{"compound": "AlIn₃Na₄S₈", "space_group": "R3̄m", "method": "r2SCAN meta-GGA", "quadrupole coupling size (Al) [MHz]": 0.646, "highest NQR line (Al) [MHz]": 0.194}
{"compound": "RhAsP", "space_group": "P2₁/c", "method": "r2SCAN meta-GGA", "mean Bader basin volume (Rh) [Å³]": 15.4, "mean Bader basin volume (As) [Å³]": 17.0, "mean Bader basin volume (P) [Å³]": 16.3}
{"compound": "C10H24CuN4O14", "space_group": "P-1", "method": "r²SCAN+rVV10", "distance to the next valence band of its spin [eV]": 1.02, "distance to the valence top of the other spin [eV]": 0.45}
{"compound": "Fe₂ZnBa₂F₁₄", "space_group": "Pc", "method": "HSE06 hybrid DFT", "sizes of the largest moments within atomic spheres (Fe) [μB]": 4.01, "sizes of the largest moments within atomic spheres (F) [μB]": 0.65}
{"compound": "C₁₅H₁₇O₄P", "space_group": "P2₁", "method": "r²SCAN+rVV10", "electron density of states mass [m_e]": 4.7, "effective density of conduction states at 300 K [per cm³]": 2.6e+20, "distance to the next conduction band [eV]": 0.00, "hole mass [m_e]": 2.4, "hole density of states mass [m_e]": 3.6, "effective density of valence states at 300 K [per cm³]": 1.7e+20}
{"compound": "NpCaLi₂F₈", "space_group": "C2", "system": "Mössbauer hyperfine parameters of 237Np", "method": "r2SCAN meta-GGA", "isomer shift against NpAl2 (Np) [mm/s]": -6}
{"compound": "Pu₂Ba₃NaO₉", "space_group": "Cm", "method": "r2SCAN meta-GGA", "energy above hull [meV/atom]": 42, "cohesive energy [eV/atom]": 5.56, "density [g/cm³]": 7.34, "formation energy with spin-orbit coupling [eV/atom]": -3.002}
{"compound": "GaZn₃Pt₂Ca₂", "space_group": "Cm", "method": "r2SCAN meta-GGA", "reflectance (450 nm) [%]": 51, "reflectance (550 nm) [%]": 62, "reflectance (633 nm) [%]": 66, "reflectance (650 nm) [%]": 66}